crystal & space group & case & method & remark & result \\
\hline
Ga1 N1 & P6₃mc, No. 186 & Li substituting for Ga at an a-type threading edge dislocation (TED), Burgers vector 1/3⟨11-20⟩, line along [0001], glide plane (1-100), core structure: 5/7 ring, one defect per 10.4 Å of line & HSE06 on r²SCAN geometries & the same calculation in r2SCAN missed its lab check in Si & binding energy to the dislocation, positive if they attract, Fermi level 51% of the way up the gap, charge 0 at the core and -2 in the bulk 2.99 eV; dislocation binding energy of the defect with charge 0, positive if attractive 4.66 eV; dislocation binding energy of the defect with charge -2, positive if attractive 0.98 eV \\
C1 Si1 & F4̄3m, No. 216 & Si_C substitutional defect at a 90° Shockley partial with C core, Burgers vector 1/6⟨112⟩, line along ⟨110⟩, glide plane (111), core structure: glide set, with the double-period reconstruction, one defect per 12.3 Å of line & dielectric-dependent r²SCAN hybrid on r²SCAN geometries & the same calculation in r2SCAN missed its lab check in Si & dislocation binding energy of the defect with charge 0, positive if attractive 3.15 eV \\
BAs & F-43m & O on As's site at the As core of the 90° Shockley partial, Burgers vector 1/6⟨112⟩, line along ⟨110⟩, glide plane (111), core structure: glide set, with the double-period reconstruction, one defect per 13.5 Å of line & DFT (r2SCAN) & this method missed its lab check in Si; the clean dislocation would itself be charged; includes the potential of a charged line, which depends on the cell & binding energy to the dislocation, positive if they attract, Fermi level 46% of the way up the gap, charge -1 at the core and 0 in the bulk 3.55 eV \\
AlN & P63mc & Fe on Al's site at the threading mixed (a+c) dislocation, Burgers vector 1/3⟨11-23⟩, line along [0001], glide plane (1-100), lowest core structure found, one defect per 10.0 Å of line & dielectric-dependent r²SCAN hybrid on r²SCAN geometries & the same calculation in r2SCAN missed its lab check in Si; may not be converged with the cell's size & binding energy to the dislocation (positive = attractive) for a mid-gap Fermi level, charge state -1 at the core and 0 in the bulk 0.89 eV \\
Ga1 P1 & F4̄3m, No. 216 & interstitial Li at the core of the 90° Shockley partial dislocation with P core atoms, Burgers vector 1/6⟨112⟩, line along ⟨110⟩, glide plane (111), core structure: glide set, with the double-period reconstruction, one defect per 15.4 Å of line & HSE06 on r²SCAN geometries & the same calculation in r2SCAN missed its lab check in Si; includes the potential of a charged line, which depends on the cell & binding energy to the dislocation (positive = attractive) for a mid-gap Fermi level, charge state -1 at the core and +1 in the bulk 0.22 eV; dislocation binding energy of the defect with charge +1, positive if attractive -0.07 eV \\
Ta & Im3̄m, No. 229 & Ta_i at the pure screw dislocation, b = (1/2)⟨111⟩,, dislocation with b = 1/2⟨111⟩ lying along ⟨111⟩, defect–image distance 8.5 Å along the line & r²SCAN on PBEsol geometries & this method missed its lab check; may not be converged with the cell's size & binding energy to the dislocation (positive = attractive) 0.23 eV \\
As1 Ga1 & F4̄3m, No. 216 & Ge replacing As at a full screw dislocation, Burgers vector 1/2⟨110⟩, line along ⟨110⟩, core structure: glide set, reconstructed with a double period, one defect per 16.0 Å of line & DFT (r2SCAN) & this method missed its lab check in Si & dislocation binding energy of the defect with charge -1, positive if attractive 0.51 eV \\
Si & Fd3̄m, No. 227 & Tl substituting for Si at the 90° Shockley partial, Burgers vector 1/6⟨112⟩, line along ⟨110⟩, glide plane (111), core structure: glide set, with the double-period reconstruction, one defect per 15.4 Å of line & HSE06 on r²SCAN geometries & the same calculation in r2SCAN missed its lab check & dislocation binding energy of the defect with charge -1, positive if attractive 0.79 eV; dislocation binding energy of the defect with charge 0, positive if attractive 0.80 eV \\
Ge & Fd3̄m, No. 227 & Cr replacing Ge at a full screw dislocation, Burgers vector 1/2⟨110⟩, line along ⟨110⟩, core structure: glide set, reconstructed with a double period, one defect per 16.1 Å of line & HSE06 on r²SCAN geometries & the same calculation in r2SCAN missed its lab check in Si; an electronic state is unsure & dislocation binding energy of the defect with charge -1, positive if attractive 1.35 eV \\
Ga1 Sb1 & F4̄3m, No. 216 & Cu_Ga at the Sb core of the 90° Shockley partial dislocation, Burgers vector 1/6⟨112⟩, line along ⟨110⟩, glide plane (111), core structure: glide set, with the double-period reconstruction, one defect per 17.3 Å of line & dielectric-dependent r²SCAN hybrid on r²SCAN geometries & the same calculation in r2SCAN missed its lab check in Si; includes the potential of a charged line, which depends on the cell; an electronic state is unsure & dislocation binding energy of the defect with charge -2, positive if attractive 0.87 eV \\
AlSb & F-43m & Cd on Al's site at the Sb core of the 90° Shockley partial, Burgers vector 1/6⟨112⟩, line along ⟨110⟩, glide plane (111), core structure: glide set, with the double-period reconstruction, one defect per 17.5 Å of line & HSE06 on r²SCAN geometries & the same calculation in r2SCAN missed its lab check in Si; includes the potential of a charged line, which depends on the cell & defect–dislocation interaction energy, attraction counted as positive, Fermi energy 0.31 eV above the valence band edge 0.65 eV; defect–dislocation interaction energy, attraction counted as positive, Fermi energy 1.01 eV above the valence band edge 0.65 eV \\
B1 N1 & F4̄3m, No. 216 & interstitial H at the full screw dislocation core, 1/2⟨110⟩ Burgers vector, ⟨110⟩ line direction, most stable core configuration found, defect spacing 10.2 Å along the line & DFT (r2SCAN) & this method missed its lab check in Si & defect–dislocation interaction energy, attraction counted as positive, Fermi energy 1.66 eV above the valence band edge 2.88 eV; defect–dislocation interaction energy, attraction counted as positive, Fermi energy 3.68 eV above the valence band edge 4.39 eV \\
Cd1 Te1 & F4̄3m, No. 216 & N_Te at the Cd core of the 30° Shockley partial dislocation, Burgers vector 1/6⟨112⟩, line along ⟨110⟩, glide plane (111), core structure: glide set, unreconstructed, one defect per 18.5 Å of line & DFT (r2SCAN) & this method missed its lab check in Si; includes the potential of a charged line, which depends on the cell & defect–dislocation interaction energy, attraction counted as positive, Fermi energy 0.36 eV above the valence band edge 0.69 eV; defect–dislocation interaction energy, attraction counted as positive, Fermi energy 1.12 eV above the valence band edge 0.69 eV \\
In1 P1 & F4̄3m, No. 216 & Bi_P substitutional defect at a 90° Shockley partial with P core, Burgers vector 1/6⟨112⟩, line along ⟨110⟩, glide plane (111), core structure: glide set, with the double-period reconstruction, one defect per 16.7 Å of line & dielectric-dependent r²SCAN hybrid on r²SCAN geometries & the same calculation in r2SCAN missed its lab check in Si & dislocation binding energy of the defect with charge 0, positive if attractive 0.54 eV \\
Co & P6₃/mmc, No. 194 & substitutional Bi solute on the Co site at the core of a basal-slip ⟨a⟩ edge dislocation, dislocation with 1/3⟨11-20⟩ Burgers vector on the (0001) slip plane, line parallel to ⟨1-100⟩, supercell length 8.7 Å per defect along the line & RPBE & the same calculation in r2SCAN missed its lab check in other metals & binding energy to the dislocation (positive = attractive) 0.89 eV \\
Cu & Fm-3m & interstitial He at the 1/2⟨110⟩ 60° dislocation, Burgers vector 1/2⟨110⟩, line along ⟨110⟩, glide plane (111), one defect per 7.6 Å of line & DFT (PBEsol) & the same calculation in r2SCAN missed its lab check & binding energy to the dislocation (positive = attractive) 0.90 eV \\
BP & F-43m & N on P's site at the P core of the 30° Shockley partial, Burgers vector 1/6⟨112⟩, line along ⟨110⟩, glide plane (111), core structure: glide set, with its core atoms paired along the line, one defect per 12.8 Å of line & HSE06 on r²SCAN geometries & the same calculation in r2SCAN missed its lab check in Si; includes the potential of a charged line, which depends on the cell & binding energy to the dislocation (positive = attractive) for a mid-gap Fermi level, charge state -1 at the core and 0 in the bulk 0.91 eV \\
O1 Zn1 & P6₃mc, No. 186 & Cu substituting for Zn at a c-type threading screw dislocation (TSD), b = [0001], line direction [0001], lowest-energy core found, one defect every 10.4 Å along the line & dielectric-dependent r²SCAN hybrid on r²SCAN geometries & the same calculation in r2SCAN missed its lab check in Si & dislocation binding energy of the defect with charge 0, positive if attractive 1.19 eV \\
Al1 As1 & F4̄3m, No. 216 & B_Al at the As core of the 30° Shockley partial dislocation, Burgers vector 1/6⟨112⟩, line along ⟨110⟩, glide plane (111), core structure: glide set, with its core atoms paired along the line, one defect per 16.1 Å of line & HSE06 on r²SCAN geometries & the same calculation in r2SCAN missed its lab check in Si & dislocation binding energy of the defect with charge 0, positive if attractive 0.32 eV \\
Pt & Fm-3m & interstitial O at the 1/2⟨110⟩ 60° dislocation, Burgers vector 1/2⟨110⟩, line along ⟨110⟩, glide plane (111), one defect per 8.3 Å of line & r²SCAN on PBEsol geometries & this method missed its lab check in other metals & binding energy to the dislocation (positive = attractive) 1.19 eV \\